DFT results

The (0001) surface of Mg9Zn2As4Te5 in R-3m was studied in r2SCAN+rVV10, where its surface energy γ equals 0.72 J/m^2.
Within r2SCAN, hexagonal Sr3Ca3RhPd2(11-20) in P-62m is found to have a surface energy γ of 0.55 J/m^2.
Within r2SCAN+rVV10, monoclinic Ni4GaGeSi2(10-1) in Pm (no spin) is found to have a surface energy γ of 2.09 J/m^2.
Within r2SCAN+rVV10, the (105) surface of Li2MgGeSe4 in I-42m is found to have a surface energy γ of 0.61 J/m^2.
cubic K2HgTe(111) in Fm-3m was studied in r2SCAN+rVV10, where its surface energy γ equals 0.29 J/m^2.
Within r2SCAN, the (103) surface of Co7Ge2 in P21/m is found to have a surface energy γ of 1.60 J/m^2.
Within r2SCAN+rVV10, monoclinic Na6HfSn2S9(30-1) in C2/m is found to have a surface energy γ of 0.46 J/m^2.
Within r2SCAN+rVV10, orthorhombic inverse perovskite Sr3SiO(001) is found to have a surface energy γ of 0.79 J/m^2.
tetragonal TaMo2Sb(001) in P4/nmm was studied in r2SCAN, where its surface energy γ equals 0.18 J/m^2.
cubic Ag4(SO4)Te(100) in P213 was studied in r2SCAN, where its surface energy γ equals 0.32 J/m^2.
Within r2SCAN, hexagonal SrNi4B(10-10) in P6/mmm (no spin) is found to have a surface energy γ of 1.71 J/m^2.
Within r2SCAN+rVV10, orthorhombic ordered Ge0.5Si0.5(001) in Pnma is found to have a surface energy γ of 1.31 J/m^2.
Within r2SCAN, the (100) surface of Ba10CuB5N12 in P4/mmm (remark: may be polar) is found to have a surface energy γ of 0.61 J/m^2.
Within r2SCAN+rVV10, tetragonal Ba4Bi2Te(103) in I-42d (remark: may be polar) is found to have a surface energy γ of 0.65 J/m^2.
Within r2SCAN, rhombohedral Sc6ThHf7N14(2-1-13) in R-3 is found to have a surface energy γ of 1.64 J/m^2.
full-Heusler Ru2TiGe(331) was studied in r2SCAN, where its surface energy γ equals 2.74 J/m^2.
Within r2SCAN, the (011) surface of ScWOs in Imma is found to have a surface energy γ of 2.59 J/m^2.
Within r2SCAN, orthorhombic CoNi2(310) in Cmcm is found to have a surface energy γ of 2.36 J/m^2.
tetragonal TaInAl2(213) in I4/mmm was studied in r2SCAN, where its surface energy γ equals 1.57 J/m^2.
Within r2SCAN, the (0001) surface of Zr3SiS4 in R-3m is found to have a surface energy γ of 0.04 J/m^2.
Within r2SCAN, the (0001) surface of Ho8Ga15Sb in P-6m2 is found to have a surface energy γ of 1.46 J/m^2.
tetragonal Mg3Pd4Si(110) in P4/mmm was studied in r2SCAN, where its surface energy γ equals 1.08 J/m^2.
The (10-11) surface plane of rhombohedral K2H(CN) in R3m was studied in r2SCAN+rVV10, where its surface energy γ equals 0.34 J/m^2.
hexagonal HfW4C5(0001) in P63/mmc was studied in r2SCAN, where its surface energy γ equals 4.11 J/m^2.